Simulation summary

compound & symmetry & case & theory & result \\
\hline
orthorhombic S$_{4}$SnTi & Imma & (110) surface, 7.6 Å film & hybrid DFT (HSE06) & VBM depth below vacuum 6.73 eV \\
Cu2InScO4 & P2/m & Si substituting for In, 1 in 4 & DFT-PBEsol & unit cell dimension a 5.525 angstrom; lattice constant b 3.193 angstrom; lattice parameter c 6.015 angstrom; average of the 6 shortest interatomic distances from the doping site 1.823 angstrom; change in average atomic volume -3.942 % \\
orthorhombic ClOV & Pmmn & sheet, 1 layer & PBE+D3(BJ) & near-Fermi-level density of states (DOS, window half-width ≈ 0.2 eV) 0.749 states/eV per atom; spin polarization near the Fermi level 100 %; maximum spin magnetic moment on a single atom 1.494 μ_B \\
monoclinic BiSSb$_{3}$Te$_{5}$ & Cm & - & PBE+D3(BJ) & volume 30.5 Å³/atom \\